We ran PBEsol on Zn₃STe₂ in C222 ((001) plane strained biaxially by -2.4%) and found that its maximum distance from Zn to its first-shell neighbors is 2.596 Å and its relative change in the (001) interplanar spacing is 2.715 %.

When orthorhombic Ta₃N₅ ((001) plane strained biaxially by -1.2%) is calculated with CHGNet 0.3.0+D3(BJ) (machine-learned potential), the strain energy Es is 4.398 meV per atom and the mean in-plane stress (negative in compression) is -4.406 GPa.